orthorhombic germanium difluoride (GeF₂) (P2₁2₁2₁) by rev-vdW-DF2 => hole mass (harmonic mean over directions) 2.463 m_e
rhombohedral Cs₄PtPdF₁₂ (R3̄m) by SCAN => mean electron effective mass 7.09 m_e
cubic Laves phase SrAl₂ by r²SCAN => Poisson's ratio (Hill average) 0.186, longitudinal speed of sound in a polycrystal 5.648 km/s, transverse speed of sound in a polycrystal 3.510 km/s, elastic Debye temperature 402.0 K
rhombohedral ZnCdGaSc₃O₈ (R3m), on the lattice of ZnCdGaAl3O8 by AM05 => mean electron effective mass 0.39 m_e
rhombohedral Ru₂NiAg (R3̄m) by GGA-PBEsol => density 11.37 g/cm³, mean distance to the nearest neighbour 2.556 Å, lattice constant a 2.656 Å, lattice constant c 26.44 Å, mean distance from the Ag site to its 12 nearest neighbours 2.753 Å
rhombohedral B₂Al₂Sb₃As (R3m) by GGA-PBE => density 4.689 g/cm³, mean distance to the nearest neighbour 2.394 Å, lattice constant a 3.981 Å, lattice constant c 39.93 Å, mean distance from the B site to its 4 nearest neighbours 2.364 Å
rhombohedral Na₂TaNbO₆ (R3̄) by WC (remark: doubtful) => mean electron effective mass 0.45 m_e
orthorhombic scandium oxide (Sc₂O₃) (Pna2₁) by r2SCAN+SOC => calculated smallest direct gap 4.796 eV; vs measured: Sc2O3 (Ia-3): band gap = 6.0 eV (approximate)
cinnabar (HgS) (P3221), -0.75% biaxial strain in the (10-10) plane by HSE06@PBE => calculated smallest direct gap 1.952 eV; vs measured: unstrained HgS (cinnabar (alpha), P3121): band gap = 2.1 eV (direct)
monoclinic InAlAsSb (Pm) by r²SCAN => calculated band gap 0.5 eV
PbZrNAs (P3m1) by r²SCAN => density of states within about 0.2 eV of the Fermi level 0.389 states/eV per atom, mean Fermi velocity 7.338 10⁵ m/s
monoclinic In₄PAs₂Sb (Pm), +0.75% biaxial strain in the (001) plane by MACE-MPA-0 (machine-learned potential) => volume 31 Å³/atom